According to hybrid DFT (HSE06), a Si dangling bond (backed by two Si and one Ge) with P in place of the Si near the interface of SiO2 on Si0.5Ge0.5(001) strained to Si (0.8 Å from interface 2 on the Si0.5Ge0.5 side) (remark: one site in one model) has a net magnetic moment (spin only) in charge state 0 of 0.00 Bohr magnetons, a closest-neighbor bond length of the P atom, to Si, charge state 0 of 2.320 angstrom and an intrinsic atomic orbital charge, P atom, q = 0 of -0.23 e.
According to hybrid DFT (HSE06), interstitial O atom in the vicinity of the a-HfO2/a-In2O3 interface (1.7 Å into the amorphous HfO2 from interface 2, bonded to 2 In + 1 O at charge +2, bonded to 2 Hf + 1 In at charge -2) (remark: one site in one model; its depth differs with its charge) has a net magnetic moment (spin only) in charge state +2 of 0.00 Bohr magnetons, a shortest interatomic distance from the O atom to a bonded neighbor, O, charge state +2 of 1.413 angstrom and an intrinsic atomic orbital charge, O atom, q = +2 of -0.43 e.
According to hybrid DFT (HSE06), an O vacancy decorated with SH near the interface of amorphous SiO2 on amorphous InGaZnO4 (distance from interface 1 into the amorphous InGaZnO4: 1.3 Å) (remark: one site in one model; the passivant doesn't stay bonded at the defect) has a net magnetic moment (spin only) in charge state +5 of 0.00 Bohr magnetons.
According to hybrid DFT (HSE06), an Al vacancy near the Si3N4/Al0.25Ga0.75N interface, polar faces of Al0.25Ga0.75N (interface 1 (Si3N4 against metal-polar (0001) Al0.25Ga0.75N), 5.8 Å into Al0.25Ga0.75N, bonded to 4 N) (remark: one site in one model) has a net magnetic moment (spin only) in charge state -3 of 0.00 Bohr magnetons and a d(N–N), shortest across the vacancy in the -3 charge state of 3.47 angstrom.